Calculated properties

## (10-10)-oriented 2H-GaSb surface, film thickness 7.6 Å
r2SCAN meta-GGA results
surface energy: 0.47 J m⁻²